Calculated properties

Formula & Space group & Case & Theory & Result \\
\hline
rhombohedral HfW$_{2}$N$_{3}$ & #155 & - & HSE06 & density of states within about 0.4 eV of the Fermi level 0.309 states/eV per atom \\
LaNiO2 & P4/mmm & -1.6% biaxial strain in the (001) plane & r2SCAN & density of states within about 0.2 eV of the Fermi level 0.128 states/eV per atom; spin polarisation near the Fermi level 55.26 %; largest spin moment on one atom 0.892 μB \\